Computed values

## Mg2In2O5 (P63/mmc, No. 194)
DFT-r2SCAN results
Hill-averaged shear modulus G_H: 48.87 GPa
VRH Young's modulus: 131.7 GPa
stiffness matrix element C11: 226.7 GPa
stiffness matrix element C12: 152.6 GPa
stiffness matrix element C13: 83.75 GPa

## MoZn4Cd2 (I4/mmm, No. 139)
MACE-MPA-0 (machine-learned potential) results
Hill-averaged shear modulus G_H: 52.98 GPa
VRH Young's modulus: 137.2 GPa
stiffness matrix element C11: 188.9 GPa
stiffness matrix element C12: 55.15 GPa
stiffness matrix element C13: 89.01 GPa
stiffness matrix element C33: 159.3 GPa

## alpha-oxygen (C2/m, No. 12), initial structure: C2/c
rVV10 results
Hill-averaged shear modulus G_H: 1.88 GPa
VRH Young's modulus: 5.05 GPa
highest spin moment of any atom: 0.644 Bohr magnetons
relative energy E_rel (reference: C2/m structure): -0.01 meV atom⁻¹
Poisson's ratio ν_H in the Hill approximation: 0.344

## TaW6Co (P4/mmm, No. 123)
SevenNet-0 (machine-learned potential) results
Hill-averaged shear modulus G_H: 38.24 GPa
VRH Young's modulus: 109.8 GPa
stiffness matrix element C11: 346.3 GPa
stiffness matrix element C12: 251.6 GPa
stiffness matrix element C13: 263.9 GPa
stiffness matrix element C33: 314.5 GPa

## Hg2Zn4SeTe5 (P3m1, No. 156)
Stillinger-Weber (force field) results
Hill-averaged shear modulus G_H: 18.31 GPa
VRH Young's modulus: 48.95 GPa
stiffness matrix element C11: 72.25 GPa
stiffness matrix element C12: 36.77 GPa
stiffness matrix element C13: 37.10 GPa
stiffness matrix element C33: 85.39 GPa

## Sc2NiGa (P4/mmm, No. 123)
DFT-PBEsol results
remark: doubtful: differences from other cells or methods may come from unequal k-meshes, smearings or other settings
Hill-averaged shear modulus G_H: 45.09 GPa
VRH Young's modulus: 117.7 GPa
stiffness matrix element C11: 148.7 GPa
stiffness matrix element C12: 72.66 GPa
stiffness matrix element C13: 84.59 GPa
stiffness matrix element C33: 123.2 GPa

## CdI2-type silicon disulfide
PET-OMat-S+D3(BJ) (machine-learned potential) results
Hill-averaged shear modulus G_H: 29.58 GPa
VRH Young's modulus: 74.42 GPa
stiffness matrix element C11: 186.8 GPa
stiffness matrix element C12: 42.44 GPa
stiffness matrix element C13: 19.98 GPa
stiffness matrix element C33: 42.21 GPa

## MoCo3Si5 (I-4m2, No. 119)
GFN1-xTB (tight binding) results
Hill-averaged shear modulus G_H: 51.08 GPa
VRH Young's modulus: 138.4 GPa
stiffness matrix element C11: 233.0 GPa
stiffness matrix element C12: 113.4 GPa
stiffness matrix element C13: 130.9 GPa
stiffness matrix element C33: 215.5 GPa

## NbB2 (P63/mmc), on the lattice of WB2
DFT-HSE06 results
remark: doubtful
Hill-averaged shear modulus G_H: 271.2 GPa
VRH Young's modulus: 657.0 GPa
stiffness matrix element C11: 659.9 GPa
stiffness matrix element C12: 170.1 GPa
Poisson's ratio ν_H in the Hill approximation: 0.211
polycrystalline longitudinal elastic wave velocity v_l: 10.29 km/s
measured: unstrained NbB2 (hexagonal, P6/mmm): Young's modulus = 650 GPa

## Ag2ZnAl2S5 (Cm)
PET-MAD-S 1.6 (machine-learned potential) results
Hill-averaged shear modulus G_H: 22.40 GPa
VRH Young's modulus: 60.35 GPa
Poisson's ratio ν_H in the Hill approximation: 0.347
polycrystalline longitudinal elastic wave velocity v_l: 4.931 km/s
transverse acoustic velocity v_T in polycrystalline form: 2.385 km/s
θ_D^el: 289.8 K

## MgGeS2 (P4/mmm, No. 123)
DFT-PBEsol results
Hill-averaged shear modulus G_H: 49.66 GPa
VRH Young's modulus: 122.1 GPa
stiffness matrix element C11: 140.7 GPa
stiffness matrix element C12: 61.29 GPa
stiffness matrix element C13: 23.91 GPa
stiffness matrix element C33: 176.5 GPa

## LuInO3 (R3c, No. 161), lattice fixed to that of LuBiO3
DFT-HSE06 results
Hill-averaged shear modulus G_H: 33.67 GPa
VRH Young's modulus: 83.34 GPa
stiffness matrix element C11: 115.5 GPa
stiffness matrix element C12: 48.41 GPa
stiffness matrix element C13: 6.33 GPa
stiffness matrix element C33: 126.0 GPa

## HfSn4S8Se2 (C2/m)
PET-OMat-S+D3(BJ) (machine-learned potential) results
Hill-averaged shear modulus G_H: 19.32 GPa
VRH Young's modulus: 48.53 GPa
Poisson's ratio ν_H in the Hill approximation: 0.256

## CoPd2RuGe8 (C2, No. 5)
PET-OMat-S (machine-learned potential) results
Hill-averaged shear modulus G_H: 36.49 GPa
VRH Young's modulus: 99.03 GPa
Poisson's ratio ν_H in the Hill approximation: 0.357
polycrystalline longitudinal elastic wave velocity v_l: 4.547 km/s
transverse acoustic velocity v_T in polycrystalline form: 2.144 km/s
θ_D^el: 281.4 K

## In6AlP5Sb2 (R3m)
MACE-MPA-0+D3(BJ) (machine-learned potential) results
Hill-averaged shear modulus G_H: 21.91 GPa
VRH Young's modulus: 58.81 GPa
stiffness matrix element C11: 97.09 GPa
stiffness matrix element C12: 46.27 GPa
stiffness matrix element C13: 41.75 GPa
stiffness matrix element C33: 104.4 GPa

## Ti5WRu4 (P4/mmm), on the lattice of V5WRu4
PET-OMat-S (machine-learned potential) results
Hill-averaged shear modulus G_H: 117.3 GPa
VRH Young's modulus: 308.7 GPa
stiffness matrix element C11: 460.5 GPa
stiffness matrix element C12: 190.5 GPa
stiffness matrix element C13: 182.8 GPa
stiffness matrix element C33: 484.5 GPa

## CdZn3O4 (P-4m2, No. 115)
MACE-MPA-0 (machine-learned potential) results
Hill-averaged shear modulus G_H: 32.33 GPa
VRH Young's modulus: 88.67 GPa
stiffness matrix element C11: 176.4 GPa
stiffness matrix element C12: 63.81 GPa
stiffness matrix element C13: 103.2 GPa
stiffness matrix element C33: 139.5 GPa

## Sc4AsTe4 (I4/m, No. 87)
MACE-MPA-0 (machine-learned potential) results
Hill-averaged shear modulus G_H: 31.02 GPa
VRH Young's modulus: 75.90 GPa
stiffness matrix element C11: 87.87 GPa
stiffness matrix element C12: 21.47 GPa
stiffness matrix element C13: 19.31 GPa
stiffness matrix element C33: 118.6 GPa

## Hf3Zr2N5 (C2/m)
PET-OMAD-S (machine-learned potential) results
Hill-averaged shear modulus G_H: 145.7 GPa
VRH Young's modulus: 367.3 GPa
Poisson's ratio ν_H in the Hill approximation: 0.261
polycrystalline longitudinal elastic wave velocity v_l: 6.298 km/s
transverse acoustic velocity v_T in polycrystalline form: 3.584 km/s
θ_D^el: 524.9 K

## CsAgSe (Cmcm)
DFT-PBEsol results
Hill-averaged shear modulus G_H: 5.87 GPa
VRH Young's modulus: 15.51 GPa
Poisson's ratio ν_H in the Hill approximation: 0.321
polycrystalline longitudinal elastic wave velocity v_l: 2.210 km/s
transverse acoustic velocity v_T in polycrystalline form: 1.134 km/s

## Mg2HgS2Te (Cmc21, No. 36)
PET-OMat-S (machine-learned potential) results
Hill-averaged shear modulus G_H: 15.50 GPa
VRH Young's modulus: 41.74 GPa
Poisson's ratio ν_H in the Hill approximation: 0.346
polycrystalline longitudinal elastic wave velocity v_l: 3.845 km/s
transverse acoustic velocity v_T in polycrystalline form: 1.865 km/s
θ_D^el: 207.0 K

## Ca2CoPt3 (R-3m)
MACE-MPA-0 (machine-learned potential) results
remark: not the ground state
Hill-averaged shear modulus G_H: 49.42 GPa
VRH Young's modulus: 128.7 GPa
stiffness matrix element C11: 183.0 GPa
stiffness matrix element C12: 72.50 GPa
stiffness matrix element C13: 68.62 GPa
stiffness matrix element C33: 187.3 GPa

## Ti2TaMo5 (P42/mmc, No. 131)
MACE-MPA-0 (machine-learned potential) results
Hill-averaged shear modulus G_H: 60.49 GPa
VRH Young's modulus: 165.8 GPa
highest phonon frequency at q = 0 for the cell used in the calculation: 251.5 cm⁻¹
relative energy vs. I4/mmm ordering: 1.058 meV atom⁻¹
Poisson's ratio ν_H in the Hill approximation: 0.370
polycrystalline longitudinal elastic wave velocity v_l: 5.494 km/s

## RbYbSe2 (P63/mmc)
DFT-PBEsol results
remark: 4f levels left out
Hill-averaged shear modulus G_H: 25.19 GPa
VRH Young's modulus: 62.69 GPa
stiffness matrix element C11: 74.80 GPa
stiffness matrix element C12: 25.28 GPa
stiffness matrix element C13: 23.17 GPa